DFT results

HfO2 in Pca21, Sr on Hf's site next to Sr on Hf's site, charge -1, spin 1/2, about C1 symmetry, nucleus: Hf with 7 O at 2.02 to 2.29 Å, 3.99 Å from the atom with the most spin by PBEsol on HSE06 geometries (remark: the electron may be partly the host's own; the isotropic part lacks core polarization) => isotropic ¹⁷⁷Hf hyperfine coupling a 21.8 MHz, axial ¹⁷⁷Hf hyperfine coupling b (A∥ = a + 2b) 6.86 MHz